Calculated properties

Formula, Symmetry, System, Theory, Result
SnIn2GeTe4, P-1, P-1 ordering, DFT-PBEsol, DOS within ~0.4 eV of EF 0.411 states/eV per atom; E − E(P2/m ordering) -1.404 meV atom⁻¹
FeCo5Ti6, Immm, -, DFT-PBEsol, DOS within ~0.4 eV of EF 1.013 states/eV per atom; spin polarisation near the Fermi level 18.06 %; maximum local spin moment 0.807 μB
Ni9Fe2Si, P4/mmm, -, DFT-PBEsol, DOS within ~0.4 eV of EF 0.834 states/eV per atom; spin polarisation near the Fermi level -40.77 %; Voigt–Reuss–Hill shear modulus 105.7 GPa; modulus of elasticity (Hill average) 274.5 GPa; elastic stiffness constant C11 318.1 GPa; elastic stiffness constant C12 184.1 GPa
AlGa6AsSb6, R3m, "+2% biaxial strain in (0001), no Poisson relaxation", DFT-r2SCAN, DOS within ~0.4 eV of EF 0.054 states/eV per atom; ΔE vs. the undeformed cell 8.934 meV atom⁻¹; mean in-plane stress (negative in compression) 2.516 GPa
Pb7SiC4, P3m1, under 4 GPa, rVV10, DOS within ~0.4 eV of EF 0.349 states/eV per atom
GaAlIn2Zr4, Cmmm, -, r²SCAN+D3(BJ), DOS within ~0.4 eV of EF 0.595 states/eV per atom
Al9CoRuMo, R3, -, DFT-PBEsol, DOS within ~0.4 eV of EF 0.386 states/eV per atom; spin polarisation near the Fermi level -34.08 %; maximum local spin moment 0.933 μB
Sn2InCu9, P-6m2, -, DFT (LDA), DOS within ~0.4 eV of EF 0.348 states/eV per atom